Calculated properties

At the PET-OMAD-S (machine-learned potential) level, RbLiGa2S4 (I-4) (remark: without LO-TO splitting) shows a maximum zone-center phonon frequency (no LO-TO splitting) of 355 cm⁻¹.